DFT results

formula	system	theory	remark	result
slab model of the orthorhombic Pca21 HfO2 (100) surface (free-standing, 6 cation layers)	polar axis along c, each face with 1 extra O in peroxide form per 25 Å² surface cell	r²SCAN+rVV10	not checked against measurements	normalised mid-film polar displacement δ/δ_bulk along the bulk displacement direction 88 %; magnitude of the lateral cation–anion polar displacement at the film's mid-thickness 0.254 Å; magnitude of the cation off-centring relative to the anions, perpendicular to the surface, at the centre of the film 0.000 Å
slab model of the orthorhombic Pca21 Hf0.5Zr0.5O2 (001) surface (free-standing, 4 cation layers)	P along c, Hf and Zr ordered on alternate planes, 1×2 in-plane supercell, transfer of 1 O²⁻ per 53 Å² from the negative side to the positive side	r²SCAN+rVV10	not checked against measurements; it may have no barrier to the lower form; only metastable	normalised mid-film polar displacement δ/δ_bulk along the bulk displacement direction 111 %; magnitude of the lateral cation–anion polar displacement at the film's mid-thickness 0.053 Å; polar shift of the cation sublattice against the anion sublattice at the slab center, toward the positive face 0.320 Å
slab model of the orthorhombic Pca21 ZrO2 (010) surface (free-standing, 5 cation layers)	without surface passivation, polar axis along [001]	r²SCAN+rVV10	not checked against measurements; it may have no barrier to the lower form; only metastable	normalised mid-film polar displacement δ/δ_bulk along the bulk displacement direction 96 %; magnitude of the lateral cation–anion polar displacement at the film's mid-thickness 0.276 Å; magnitude of the cation off-centring relative to the anions, perpendicular to the surface, at the centre of the film 0.019 Å